At the HSE06+D3 level, C18H10Cl2Sb2 in #14 (remark: doubtful) shows a reciprocal of the direction-averaged inverse hole effective mass of 2.800 m₀.
According to DFT (PBEsol), disodium selenate (Na2SeO4) in #63 has a reciprocal of the direction-averaged inverse hole effective mass of 3.245 m₀.
According to rVV10, C6H11AuCl2S3 in P212121 has a reciprocal of the direction-averaged inverse hole effective mass of 4.859 m₀.
At the DFT (r2SCAN) level, BaLaCuS2Se in #63 shows a reciprocal of the direction-averaged inverse hole effective mass of 0.790 m₀.
According to r2SCAN+D3(BJ), C3H6N8 in #2 (remark: doubtful) has a reciprocal of the direction-averaged inverse hole effective mass of 2.783 m₀.
At the mBJ level, SrAuO2 in #12 (uniaxial strain ε = -1.5% along [010]) shows a reciprocal of the direction-averaged inverse hole effective mass of 0.813 m₀.
At the MS1 level, Ga3Al2P4As in #160 (+1% biaxial strain parallel to (0001)) shows a reciprocal of the direction-averaged inverse hole effective mass of 0.257 m₀, an elastic strain energy of 2.526 meV/atom and a mean biaxial stress (tension positive) of 1.904 GPa.
According to DFT (PBEsol), La2BiAlO6 in #87 has a reciprocal of the direction-averaged inverse hole effective mass of 2.785 m₀ and a median optical transition energy of 6.737 eV.
According to hybrid DFT (HSE06), Mg4SeSTe2 in #39 (remark: doubtful) has a reciprocal of the direction-averaged inverse hole effective mass of 0.691 m₀.
At the DFT (PBEsol) level, NaSrHgBi in #216 (-3% biaxial strain parallel to (001)) (remark: doubtful: the gap is so narrow that the bands may be inverted) shows a reciprocal of the direction-averaged inverse hole effective mass of 0.136 m₀.
According to rVV10, C6H2Br2N2O in #19 (under an applied pressure of 1 GPa) (remark: doubtful: two programs disagree under rVV10) has a reciprocal of the direction-averaged inverse hole effective mass of 6.848 m₀.
At the AM05 level, CsY2TlTe4 in #187 (+2.4% biaxial strain parallel to (0001)) shows a reciprocal of the direction-averaged inverse hole effective mass of 0.597 m₀.
At the DFT (PBEsol) level, Mg2ZnBN3 in #194 shows a reciprocal of the direction-averaged inverse hole effective mass of 0.436 m₀, a G_Hill of 39.53 GPa, a polycrystalline Young's modulus (Hill) of 106.6 GPa, a second-order elastic constant C11 of 185.8 GPa and a second-order elastic constant C12 of 96.62 GPa.
According to DFT (LDA), strontium hafnium sulfide (SrHfS3) in #148 has a reciprocal of the direction-averaged inverse hole effective mass of 0.593 m₀.
At the DFT (r2SCAN) level, NaAl2S3I in #8 (keeping the AgAl2S3I lattice) (remark: doubtful) shows a reciprocal of the direction-averaged inverse hole effective mass of 0.789 m₀.
At the DFT (r2SCAN) level, calcia (CaO) in #221 (under an applied pressure of 6 GPa) shows a reciprocal of the direction-averaged inverse hole effective mass of 0.717 m₀.